{"compound": "Al", "system": "(0001) thin film, about 7 Å thick", "method": "DFT-PBE", "density of states within about 0.2 eV of the Fermi level [states/eV per atom]": 0.378}
{"compound": "cubic Mn", "space_group": "Fm-3m, No. 225", "method": "DFT (r2SCAN)", "remark": "doubtful", "density of states within about 0.2 eV of the Fermi level [states/eV per atom]": 1.324, "mean Fermi velocity [10⁵ m/s]": 4.231}